Formula, Space group, System, Method, Remark, Highest zone-center phonon frequency [cm-1]
tetragonal SrRu2GeAs, "I4mm, no. 107", +1% biaxial strain in the (001) plane, GGA-PBEsol, without LO-TO splitting, 276